First-principles data

## BaAu$_2$GaSi (#129), (100) facet, 9.1 Å film
PBEsol results
surface energy per unit area: 0.9 J m-2